Relaxed structures from a DFT study of SiH3SiH2 adsorbed on Ir(111) precovered with 7.8 Cl per nm²

They can include metastable forms and reference structures, such as a clean host or a free molecule. Learned potentials proposed many of the starting structures, and made any amorphous part.

A slab (Cl8H5Ir96Si2), relaxed in rev-vdW-DF2 with the first 64 atoms held:
111
Lattice="10.9144 0 0 -5.4572 9.4522 0 0 0 27.5" pbc="T T F"
Ir 1.364 0.788 6
Ir 4.093 0.788 6
Ir 6.822 0.788 6
Ir 9.55 0.788 6
Ir 0 3.151 6
Ir 2.729 3.151 6
Ir 5.457 3.151 6
Ir 8.186 3.151 6
Ir -1.364 5.514 6
Ir 1.364 5.514 6
Ir 4.093 5.514 6
Ir 6.822 5.514 6
Ir -2.729 7.877 6
Ir 0 7.877 6
Ir 2.729 7.877 6
Ir 5.457 7.877 6
Ir 0 0 8.228
Ir 2.729 0 8.228
Ir 5.457 0 8.228
Ir 8.186 0 8.228
Ir -1.364 2.363 8.228
Ir 1.364 2.363 8.228
Ir 4.093 2.363 8.228
Ir 6.822 2.363 8.228
Ir -2.729 4.726 8.228
Ir 0 4.726 8.228
Ir 2.729 4.726 8.228
Ir 5.457 4.726 8.228
Ir -4.093 7.089 8.228
Ir -1.364 7.089 8.228
Ir 1.364 7.089 8.228
Ir 4.093 7.089 8.228
Ir 0 1.575 10.456
Ir 2.729 1.575 10.456
Ir 5.457 1.575 10.456
Ir 8.186 1.575 10.456
Ir -1.364 3.938 10.456
Ir 1.364 3.938 10.456
Ir 4.093 3.938 10.456
Ir 6.822 3.938 10.456
Ir -2.729 6.301 10.456
Ir 0 6.301 10.456
Ir 2.729 6.301 10.456
Ir 5.457 6.301 10.456
Ir -4.093 8.665 10.456
Ir -1.364 8.665 10.456
Ir 1.364 8.665 10.456
Ir 4.093 8.665 10.456
Ir 1.364 0.788 12.684
Ir 4.093 0.788 12.684
Ir 6.822 0.788 12.684
Ir 9.55 0.788 12.684
Ir 0 3.151 12.684
Ir 2.729 3.151 12.684
Ir 5.457 3.151 12.684
Ir 8.186 3.151 12.684
Ir -1.364 5.514 12.684
Ir 1.364 5.514 12.684
Ir 4.093 5.514 12.684
Ir 6.822 5.514 12.684
Ir -2.729 7.877 12.684
Ir 0 7.877 12.684
Ir 2.729 7.877 12.684
Ir 5.457 7.877 12.684
Ir 6.824 2.337 14.933
Ir 1.361 2.375 14.899
Ir 4.097 2.354 14.923
Ir -0.028 4.727 14.886
Ir 2.748 4.726 14.879
Ir 5.464 4.712 14.899
Ir 8.183 4.716 14.912
Ir -4.091 7.084 14.885
Ir 1.369 7.098 14.893
Ir 4.084 7.083 14.915
Ir -2.723 9.442 14.881
Ir 0.025 9.443 14.905
Ir 5.442 9.445 14.904
Ir 9.528 2.362 14.968
Ir -1.355 7.112 14.961
Ir 2.738 9.446 14.978
Ir 1.368 3.932 17.02
Ir 2.761 6.293 17.042
Ir -4.092 8.656 17.027
Ir 0.012 1.577 17.08
Ir 2.685 1.604 17.055
Ir 5.462 1.558 17.058
Ir 4.091 3.912 17.131
Ir -0.005 6.293 17.055
Ir 8.195 1.56 17.179
Ir -1.344 3.937 17.153
Ir 6.82 3.877 17.157
Ir -2.716 6.319 17.23
Ir 5.437 6.296 17.156
Ir 1.39 8.623 17.152
Ir 4.146 8.639 17.151
Ir -1.365 8.654 17.272
H 6.79 3.475 18.735
H 5.1 6.394 18.744
Cl 1.421 5.447 18.925
Si 6.795 5.426 18.891
Cl 4.477 0.785 19.123
Cl 1.239 1.595 19.143
Si -2.058 7.432 19.198
Cl 8.049 1.602 19.474
Cl 4.117 3.919 19.5
Cl -1.28 4.079 19.494
Cl 1.392 8.377 19.454
Cl 4.563 8.559 19.458
H -3.127 8.097 20.014
H -1.015 6.923 20.127
H 6.734 5.427 20.372

A slab (Cl8H5Ir96Si2), relaxed in rev-vdW-DF2 with the first 64 atoms held:
111
Lattice="10.9144 0 0 -5.4572 9.4522 0 0 0 27.5" pbc="T T F"
Ir 1.364 0.788 6
Ir 4.093 0.788 6
Ir 6.822 0.788 6
Ir 9.55 0.788 6
Ir 0 3.151 6
Ir 2.729 3.151 6
Ir 5.457 3.151 6
Ir 8.186 3.151 6
Ir -1.364 5.514 6
Ir 1.364 5.514 6
Ir 4.093 5.514 6
Ir 6.822 5.514 6
Ir -2.729 7.877 6
Ir 0 7.877 6
Ir 2.729 7.877 6
Ir 5.457 7.877 6
Ir 0 0 8.228
Ir 2.729 0 8.228
Ir 5.457 0 8.228
Ir 8.186 0 8.228
Ir -1.364 2.363 8.228
Ir 1.364 2.363 8.228
Ir 4.093 2.363 8.228
Ir 6.822 2.363 8.228
Ir -2.729 4.726 8.228
Ir 0 4.726 8.228
Ir 2.729 4.726 8.228
Ir 5.457 4.726 8.228
Ir -4.093 7.089 8.228
Ir -1.364 7.089 8.228
Ir 1.364 7.089 8.228
Ir 4.093 7.089 8.228
Ir 0 1.575 10.456
Ir 2.729 1.575 10.456
Ir 5.457 1.575 10.456
Ir 8.186 1.575 10.456
Ir -1.364 3.938 10.456
Ir 1.364 3.938 10.456
Ir 4.093 3.938 10.456
Ir 6.822 3.938 10.456
Ir -2.729 6.301 10.456
Ir 0 6.301 10.456
Ir 2.729 6.301 10.456
Ir 5.457 6.301 10.456
Ir -4.093 8.665 10.456
Ir -1.364 8.665 10.456
Ir 1.364 8.665 10.456
Ir 4.093 8.665 10.456
Ir 1.364 0.788 12.684
Ir 4.093 0.788 12.684
Ir 6.822 0.788 12.684
Ir 9.55 0.788 12.684
Ir 0 3.151 12.684
Ir 2.729 3.151 12.684
Ir 5.457 3.151 12.684
Ir 8.186 3.151 12.684
Ir -1.364 5.514 12.684
Ir 1.364 5.514 12.684
Ir 4.093 5.514 12.684
Ir 6.822 5.514 12.684
Ir -2.729 7.877 12.684
Ir 0 7.877 12.684
Ir 2.729 7.877 12.684
Ir 5.457 7.877 12.684
Ir 1.376 2.37 14.914
Ir 4.116 2.367 14.891
Ir 6.835 2.352 14.941
Ir -0.021 4.723 14.886
Ir 2.742 4.722 14.873
Ir 5.483 4.731 14.94
Ir -4.076 7.086 14.944
Ir 1.353 7.096 14.881
Ir 4.08 7.077 14.887
Ir -2.729 9.434 14.872
Ir 0.015 9.449 14.897
Ir 5.446 9.446 14.886
Ir 8.177 0.003 14.954
Ir 9.541 2.359 14.957
Ir -2.713 4.712 14.952
Ir -1.358 7.11 14.97
Ir 2.746 1.605 17.018
Ir 5.479 1.577 17.047
Ir 1.394 3.904 17.033
Ir 2.738 6.29 17.008
Ir 0.019 1.551 17.07
Ir 4.108 3.933 17.141
Ir -0.007 6.282 17.058
Ir 5.42 6.318 17.088
Ir 1.359 8.64 17.137
Ir 4.082 8.639 17.061
Ir -4.097 8.676 17.072
Ir 8.199 1.552 17.171
Ir -1.317 3.904 17.153
Ir 6.804 3.916 17.241
Ir -1.369 8.612 17.245
Ir -2.755 6.287 17.299
H 6.675 3.397 18.772
Cl 1.447 5.493 18.905
Cl 4.208 0.898 18.998
Cl 0.89 0.605 19.12
Cl 4.45 7.486 19.125
Si 7.175 5.219 19.216
Si -1.854 7.311 19.212
Cl -0.809 3.697 19.421
Cl 8.214 1.489 19.471
Cl 4.029 3.912 19.492
Cl 1.277 8.467 19.461
H 6.052 5.829 19.961
H -0.831 6.634 20.049
H -2.777 8.025 20.152
H 8.076 4.679 20.273

A slab (Cl8Ir96), relaxed in rev-vdW-DF2 with the first 64 atoms held:
104
Lattice="10.9144 0 0 -5.4572 9.4522 0 0 0 27.5" pbc="T T F"
Ir 1.364 0.788 6
Ir 4.093 0.788 6
Ir 6.822 0.788 6
Ir 9.55 0.788 6
Ir 0 3.151 6
Ir 2.729 3.151 6
Ir 5.457 3.151 6
Ir 8.186 3.151 6
Ir -1.364 5.514 6
Ir 1.364 5.514 6
Ir 4.093 5.514 6
Ir 6.822 5.514 6
Ir -2.729 7.877 6
Ir 0 7.877 6
Ir 2.729 7.877 6
Ir 5.457 7.877 6
Ir 0 0 8.228
Ir 2.729 0 8.228
Ir 5.457 0 8.228
Ir 8.186 0 8.228
Ir -1.364 2.363 8.228
Ir 1.364 2.363 8.228
Ir 4.093 2.363 8.228
Ir 6.822 2.363 8.228
Ir -2.729 4.726 8.228
Ir 0 4.726 8.228
Ir 2.729 4.726 8.228
Ir 5.457 4.726 8.228
Ir -4.093 7.089 8.228
Ir -1.364 7.089 8.228
Ir 1.364 7.089 8.228
Ir 4.093 7.089 8.228
Ir 0 1.575 10.456
Ir 2.729 1.575 10.456
Ir 5.457 1.575 10.456
Ir 8.186 1.575 10.456
Ir -1.364 3.938 10.456
Ir 1.364 3.938 10.456
Ir 4.093 3.938 10.456
Ir 6.822 3.938 10.456
Ir -2.729 6.301 10.456
Ir 0 6.301 10.456
Ir 2.729 6.301 10.456
Ir 5.457 6.301 10.456
Ir -4.093 8.665 10.456
Ir -1.364 8.665 10.456
Ir 1.364 8.665 10.456
Ir 4.093 8.665 10.456
Ir 1.364 0.788 12.684
Ir 4.093 0.788 12.684
Ir 6.822 0.788 12.684
Ir 9.55 0.788 12.684
Ir 0 3.151 12.684
Ir 2.729 3.151 12.684
Ir 5.457 3.151 12.684
Ir 8.186 3.151 12.684
Ir -1.364 5.514 12.684
Ir 1.364 5.514 12.684
Ir 4.093 5.514 12.684
Ir 6.822 5.514 12.684
Ir -2.729 7.877 12.684
Ir 0 7.877 12.684
Ir 2.729 7.877 12.684
Ir 5.457 7.877 12.684
Ir 0.007 0.017 14.901
Ir 5.468 0.003 14.923
Ir -1.347 2.376 14.946
Ir 4.1 2.362 14.925
Ir 6.824 2.356 14.86
Ir 0.007 4.719 14.881
Ir 2.743 4.713 14.896
Ir 5.46 4.74 14.938
Ir 8.185 4.724 14.888
Ir -4.071 7.078 14.906
Ir -1.341 7.104 14.942
Ir 1.368 7.102 14.893
Ir 4.086 7.081 14.905
Ir -2.739 9.444 14.911
Ir 2.752 9.45 14.943
Ir 1.38 2.368 14.966
Ir 5.499 1.586 17.043
Ir 0.017 6.335 17.047
Ir 2.733 1.555 17.109
Ir 8.205 1.577 17.079
Ir 1.381 3.914 17.078
Ir 4.112 3.935 17.146
Ir 6.822 3.93 17.055
Ir -1.371 3.951 17.092
Ir -2.717 6.287 17.101
Ir 2.762 6.309 17.06
Ir 5.47 6.278 17.08
Ir -4.076 8.655 17.057
Ir -1.369 8.657 17.113
Ir 4.087 8.672 17.072
Ir 0.008 1.589 17.16
Ir 1.385 8.666 17.155
Cl 6.943 2.379 19.019
Cl 1.376 5.487 18.955
Cl 5.468 7.825 19.004
Cl 3.512 0.426 19.139
Cl -2.011 5.214 19.157
Cl -0.019 1.743 19.471
Cl 4.171 3.998 19.467
Cl 1.478 8.648 19.476
